Simulation summary

HSE06 hybrid DFT gives Ge2 N8 Si1 Sn3 (Cm) a K0 of 226 GPa.
HSE06 hybrid DFT gives Mo1 Ta1 W5 (Fmm2) an electronic density of states near the Fermi level (within about 0.4 eV) of 0.333 states/eV per atom.
r2SCAN meta-GGA predicts that the (110) surface of Pt4Pd4Zn (I4/mmm) (11.6 Å film) has an average nearest-neighbour interatomic distance of 2.685 Å, a slab thickness between the outermost nuclei of 9.655 Å and a minimum interatomic distance of 2.658 Å.
r2SCAN meta-GGA predicts that a (010)-oriented Mg2 O4 Si1 surface (Fddd) (9.3 Å film) has an ionization potential (IP) of 7.7 eV.